DFT results

With PBEsol on r²SCAN+rVV10 geometries, we obtain for a ferroelectric Pca2_1 Hf0.5Zr0.5O2(001) film sandwiched between Ru(0001) electrodes under short-circuit conditions (abrupt monodomain MFM stack, ordered alloy of 8 cation layers, hcp Ru strained to the ferroelectric's lattice, P with respect to cubic fluorite) (remark: not checked against measurements; the electrode is strained by up to 5.9%) an out-of-plane electric field in the film (negative if it opposes the polarization) of 2.6 MV/cm.
With RPBE on r²SCAN+rVV10 geometries, we obtain for a shorted FeCAP made of (001)-oriented Pca21 Hf0.5Zr0.5O2 and (0001)-oriented, nitrogen-terminated WN electrodes (8 cation layers thick, ordered alloy, NiAs-type WN strained to match the film, abrupt interfaces, single domain, polarization relative to cubic fluorite) (remark: not checked against measurements; the electrode is strained by up to 7.2%; the relaxation didn't fully converge; an electrode reconstructed) an out-of-plane electric field in the film (negative if it opposes the polarization) of 10.6 MV/cm.
With LDA on r²SCAN+rVV10 geometries, we obtain for a shorted capacitor of wurtzite Al0.67Sc0.33N (0001) on Pt(111) and under Hf-ended HfN(111) (8 cation planes thick, ordered alloy with zigzag chains of the rarer cation, fcc Pt and rock-salt HfN strained to fit the film, abrupt single-domain model, polarized toward the top interface) (remark: not checked against measurements; a band edge may be pinned at the Fermi level) an out-of-plane electric field in the film (negative if it opposes the polarization) of -6.8 MV/cm.
Calculations on a shorted PbZr0.5Ti0.5O3-based FeCAP (P4mm phase, (001) orientation) with Au(001) electrodes (16 cation planes thick, ending in (Zr,Ti)O2 below and PbO above, ordered alloy, fcc Au strained to fit the film, abrupt single-domain model, polarized away from the top interface) with TASK on r²SCAN+rVV10 geometries (remark: not checked against measurements; sensitive to the k-mesh) yield an out-of-plane electric field in the film (negative if it opposes the polarization) of -6.0 MV/cm.